DFT (LDA) run on BaSrO4 (Cmmm) finished: atomic volume = 14 Å3/atom
DFT (LDA) run on CoMnLaGe2 (#119) finished: net magnetization = 0.4 μB per atom
DFT-HSE06 run on AlTi2N (#166) (remark: doubtful: it includes the strain energy of another functional's geometry) finished: ΔEf = -1.2 eV atom⁻¹
evGW0@r²SCAN run on SnMgCuAgTe4 (#82), uniaxial strain ε = -1% along [001] finished: calculated band gap = 0.7 eV
DFT-HSE06 run on HgNaSbSe4 (#82) finished: ΔEf = -0.4 eV atom⁻¹
DFT-r2SCAN run on AcNaTe2 (#194) finished: calculated band gap = 1.9 eV
DFT-PBEsol run on RuMn4Ta (#216), -2% equibiaxial strain in (111) finished: calculated band gap = 0.0 eV
DFT-r2SCAN run on Rh9Ta2Zr (#164), uniaxial strain ε = -2% along [11-20] finished: lattice parameter a = 5.492 Å, lattice parameter c = 6.755 Å, calculated density = 13.16 g/cm3, mean nearest-neighbor separation = 2.684 Å, d_min(Ta–first shell) = 2.693 Å, first-shell Ta bond distance (max.) = 2.747 Å
DD-RSH-CAM run on Al2GaP3 (#156), -3.6% equibiaxial strain in (0001) finished: calculated band gap = 1.9 eV
DFT-PBEsol run on Zr2N2Se (P63/mmc), +1% biaxial strain in the (0001) plane finished: lowest ω_opt(Γ) (< 0 if imaginary) = 73.78 cm⁻¹
mBJ run on SrRuTeO6 (P312), -1.6% uniaxial strain along [0001] finished: maximum site-projected spin moment = 1.550 Bohr magnetons
RS-DDH run on K2TeBr4 (#139), keeping the K2TeI4 lattice finished: calculated minimum vertical band gap = 4.253 eV
DFT-PBEsol run on Hf2GeSb3 (#115) (remark: doubtful) finished: bare c-axis plasma frequency ωp,c = 2.215 eV, c-axis resistivity scaling figure of merit (ρ0λ) = 49.62 10⁻¹⁶ Ω m²
HSE06+D3(BJ) run on PtTiTe4 (#164) finished: lowest ω_opt(Γ) (< 0 if imaginary) = 43.81 cm⁻¹
DFT-HSE06 run on ordered BeMgS0.5Te1.5 (#115) (remark: without LO-TO splitting) finished: top zone-centre optical mode = 491 cm⁻¹
AM05 run on zinc blende magnesium telluride, uniaxial strain ε = -2% along [110] finished: calculated minimum vertical band gap = 2.395 eV [measured: unstrained MgTe (zincblende, F-43m): band gap = 3.4 eV (direct, low temperature)]